Calculated properties

Formula & System & Functional & Remark & Result \\
\hline
V_O in a-InGaZnO4 (cooling rate 270 K/ps) & 168-atom sample no. 3 & HSE06 hybrid DFT & a learned potential made the glass; not checked against measurements; the RPA puts such levels lower in energy & transition level below conduction band (+2/0, between each charge's most stable site) 0.15 eV \\
amorphous SiO2 with 1.4 × 10¹⁴ free OH groups/cm² & etch step (*O)3SiF + HF(g) + HF(g) → (*O)2SiF2 + *OH + HF(g) (HF breaking the Si-O back bond, with a second HF as the proton's relay), at the Si that starts bonded to F at 1.58, O at 1.63, O at 1.63 and O at 1.65 Å, whose 1.65 Å bond breaks, 1.45 nm² cell & r2SCAN+rVV10 & one patch of a glass that a learned potential made; one site of one small amorphous model; other bonds change too; the surface is metastable, as it has a lower form & change in the cell's outward dipole (at the transition state, from the surface before the step) -0.01 e Å; highest occupied level of the slab (after the step, with any gaseous product gone, relative to vacuum) -7.82 eV; lowest unoccupied level of the slab (after the step, with any gaseous product gone, relative to vacuum) -1.98 eV; change in the cell's outward dipole (after the step, with any gaseous product gone, from the surface before the step) -0.02 e Å \\